Simulation summary

Within HSE06, the (1 0 0) face of CaSrSb [No. 139] (9.7-Å-thick slab) is found to have a calculated smallest valence-to-conduction band gap at the same k-point of 0.420 eV.
Within LDA, a (010) thin film of AlScO3 (approximately 8 Å thick, indexed in the ordered unit cell, with In on the outermost Sc sites) is found to have a calculated smallest valence-to-conduction band gap at the same k-point of 1.608 eV.
The (11-20) surface of CsGeBiBr6 [P312] (3.6 Å film) was studied in HSE12s, where its calculated smallest valence-to-conduction band gap at the same k-point equals 3.238 eV.
Within HSE06, SrSiAs2 [No. 122] is found to have a calculated smallest valence-to-conduction band gap at the same k-point of 1.747 eV.
Within r2SCAN, the (11-20) face of Ba2NH [No. 164] (5.8-Å-thick slab) is found to have a calculated smallest valence-to-conduction band gap at the same k-point of 0.878 eV.
Within HSE06, the (1 1 0) face of HgBaKSb [No. 216] (8.7-Å-thick slab) is found to have a calculated smallest valence-to-conduction band gap at the same k-point of 0.773 eV.
The (1 0 0) face of Al2Ga3InN6 [No. 5] (9.6-Å-thick slab) was studied in HISS+SOC, where its calculated smallest valence-to-conduction band gap at the same k-point equals 3.596 eV.
Within HISS, the (1 0 0) face of HfGeO4 [No. 113] (6.9-Å-thick slab) is found to have a calculated smallest valence-to-conduction band gap at the same k-point of 5.958 eV.
The (010) surface of Pb2CdSe2Te [Immm] (6.1 Å film) was studied in HSE06, where its calculated smallest valence-to-conduction band gap at the same k-point equals 1.196 eV.
Within revTPSS, the (1 1 0) face of Li2SiO3 [No. 36] (4.7-Å-thick slab) is found to have a calculated smallest valence-to-conduction band gap at the same k-point of 4.147 eV.
Li2KSbSe4 [No. 121] was studied in mBEEF, where its calculated smallest valence-to-conduction band gap at the same k-point equals 2.009 eV.
Within sX-LDA, BiSrNa [No. 189] is found to have a calculated smallest valence-to-conduction band gap at the same k-point of 0.419 eV and a hole effective mass (harmonic mean over directions) of 0.127 m0.
Within LDA, a (010) thin film of AlYO3 (slab thickness of about 11 Å, surface indexed in the ordered cell) is found to have a calculated smallest valence-to-conduction band gap at the same k-point of 3.615 eV.
The (010) surface of Ti3Se4 [C2/m] (5.2 Å film) was studied in HSE06 (remark: doubtful), where its calculated smallest valence-to-conduction band gap at the same k-point equals 0.338 eV.
The (001) surface of α-GaBr2 [Pnna] (15.0 Å film) was studied in HSEsol, where its calculated smallest valence-to-conduction band gap at the same k-point equals 4.122 eV.
A (100) thin film of Al2CaSe4 (slab thickness of about 7 Å, surface indexed in the ordered cell) was studied in LDA, where its calculated smallest valence-to-conduction band gap at the same k-point equals 2.770 eV.